cubic perovskite Rh$_3$YB, fixed LaRh$_3$B cell
functional: DFT-r2SCAN
density of states within about 0.2 eV of the Fermi level: 0.728 states/eV per atom

trigonal VTiCN (P3m1, #156)
functional: WC
density of states within about 0.2 eV of the Fermi level: 0.297 states/eV per atom
mean Fermi velocity: 3.321 10⁵ m/s

trigonal Hf$_2$ZrC$_3$ (P$\bar{3}$m1, #164), fixed ZrTa$_2$C$_3$ cell
functional: DFT-PBE
density of states within about 0.2 eV of the Fermi level: 0.138 states/eV per atom

tetragonal AlRu$_2$Mo$_3$ (P4/mmm, #123), fixed Ta$_3$Ru$_2$Al cell
functional: DFT-PBE
density of states within about 0.2 eV of the Fermi level: 1.091 states/eV per atom

cubic Au (gold) (Fm$\bar{3}$m, #225)
functional: DFT-PBE
density of states within about 0.2 eV of the Fermi level: 0.281 states/eV per atom
mean Fermi velocity: 13.46 10⁵ m/s

AlB2-type NbB2 (P6/mmm)
functional: DFT-PBEsol
density of states within about 0.2 eV of the Fermi level: 0.339 states/eV per atom
mean Fermi velocity: 8.239 10⁵ m/s
Drude plasma energy (mean over directions): 8.506 eV
Drude plasma energy (in the basal plane): 8.393 eV
Drude plasma energy (along c): 8.727 eV
resistivity times mean free path, ρλ (mean over directions): 6.023 10⁻¹⁶ Ω m²

orthorhombic TaWSi (Ima2, #46)
functional: DFT-PBE
density of states within about 0.2 eV of the Fermi level: 0.730 states/eV per atom

half-Heusler NiMgSb (F$\bar{4}$3m, #216)
functional: DFT-PBEsol
density of states within about 0.2 eV of the Fermi level: 0.474 states/eV per atom
mean Fermi velocity: 6.858 10⁵ m/s
shear modulus (Hill average): 48.34 GPa
Young's modulus (Hill average): 123.6 GPa
elastic constant C11: 160.5 GPa
elastic constant C12: 59.56 GPa